Compound	Symmetry	System	Theory	Result
ScAlN2	Pmc21	temperature: 300	Boltzmann equation in PET-MAD, on a structure that the potential relaxed and DFT didn't	share of the lattice thermal conductivity that is tunnelling between modes at 300 K by the Boltzmann equation in a learned potential 0.28 %; share of the heat-carrying phonons' scattering that is by four-phonon collisions at 300 K by the Boltzmann equation in a learned potential 3.2 %; free path beyond which half of the heat is carried at 300 K by the Boltzmann equation in a learned potential 79.2 nm; lattice thermal conductivity along a at 300 K by the Boltzmann equation in a learned potential 56.85 W/(m K); lattice thermal conductivity along b at 300 K by the Boltzmann equation in a learned potential 37.09 W/(m K); lattice thermal conductivity along c at 300 K by the Boltzmann equation in a learned potential 51.97 W/(m K)
Ba₃Pt₂Zn₂As₄	#12	-	DFT (r2SCAN)	formation energy -0.91 eV per atom
chalcopyrite zinc silicon arsenide	#122	-	a fit to the RPA's screening (on r²SCAN's bands)	inverse range of the screening 1.22 Å⁻¹
ScV₂O₆	#8	-	r²SCAN+U with independent particles and r²SCAN+U's gap	spread of the onset of absorption between polarisations 0.06 eV; electronic permittivity by independent particles 5.40; absorption coefficient at 589 nm 4.08 per μm; limiting solar efficiency of a film 50 nm thick 3.8 %
pilsenite (Bi₄Te₃)	-	-	r²SCAN+rVV10	mean linear thermal expansion at 300 K in the full quasi-harmonic approximation by r2SCAN 15.5 10⁻⁶/K; share of the positive part of the expansion at 300 K that modes with a negative Grüneisen parameter cancel, by r2SCAN 0.00 %; adiabatic warming under pressure at 300 K by r2SCAN with dispersion forces 10.35 K/GPa
SrGa₂Te₄	#66	-	HSE06 with spin-orbit coupling where it matters, at 300 K	density-of-states mass of the electrons in HSE06 0.23 mₑ
ScNiIn	#51	-	DFT (r2SCAN)	net magnetic moment 0.00 μB per atom
Th4AlGe	I422	(110) surface	r²SCAN+rVV10	surface energy 1.60 J/m²
chalcopyrite silver gallium sulfide	#122	-	hybrid DFT (HSE06)	complexity factor of the holes in HSE06 1.3; hole mass in HSE06, in the lightest direction 0.63 mₑ; hole mass in HSE06, in the heaviest direction 1.16 mₑ; least vertical distance from the holes' band to the next, near its edge, in HSE06 0.21 eV; assured complexity factor of the holes in HSE06 1.3; assured density-of-states mass of the holes in HSE06 1.06 mₑ
LuMoO4	P-1	-	r²SCAN0	electronic permittivity 4.65; lowest optical vibration at Γ 115 cm⁻¹; highest vibration at Γ, with the longitudinal shift 901 cm⁻¹
RbCuHfTe₃	#11	-	DFT (r2SCAN)	formation energy -0.92 eV per atom
Cu2InAlSe4	I-4	-	Kwant, on bands from HSE06 with spin-orbit coupling	peak forward tunnelling current 3.61 log₁₀ of A/cm²; tunnelling resistance at zero bias -5.1 log₁₀ of Ω cm²; tunnelling current at a reverse bias of 0.3 V 5.2 log₁₀ of A/cm²
HgGa₂Se₃	#11	-	DFT (r2SCAN)	electronic permittivity by r2SCAN 5.14
Cd₃InAlO₆	#160	-	DFT (r2SCAN)	bulk modulus 138 GPa
Hf₆Co₁₆Si₇	#225	-	Meep, on r²SCAN	wire-grid extinction ratio at 365 nm 30.0 dB; wire-grid transmittance at 365 nm 67 %
NdBiO2Br2	P4/nmm	-	DFT (r2SCAN)	formation energy -2.20 eV per atom
Fe₃GaGe₂	#191	-	DFT (r2SCAN)	largest atomic moment 2.24 μB; magnetisation 0.00 T; size of the spin polarisation at Fermi level 0.00 %; lead of parallel spins over the best other order -39 meV per magnetic atom
AgZnGaTe3	Cm	-	phonons at Γ and the response to a field (r²SCAN)	static permittivity, as AMSET was given it 12.0; polar phonon's effective energy 23 meV
InCr(BO₃)₂	#148	-	r²SCAN+U+rVV10 with the gap of HSE06, with independent particles	film's extinction coefficient k at 248 nm 0.01; film's refractive index n at 248 nm 2.15
K₂SiAs₂(010) surface	#72	-	r²SCAN+rVV10	ionization potential 2.70 eV
Y₅Sc₄GaGe₃	#8	gap: HSE06, wavelength: 193, period: 100, width: 30, height: 150	Meep, on r²SCAN	wire-grid extinction ratio at 193 nm 19.6 dB; wire-grid transmittance at 193 nm 30 %
calcium thiogallate	#66	-	perturbation theory (r²SCAN)	electronic permittivity, as AMSET was given it 5.2
In₄SbP₃(100) surface	#215	-	r²SCAN+rVV10	surface energy 0.84 J/m²
LiNi4Si	Cmmm	-	r²SCAN with the coupling to phonons	Sommerfeld coefficient γ in r2SCAN, with any correction for spin-orbit coupling 8.32 mJ/(mol K²)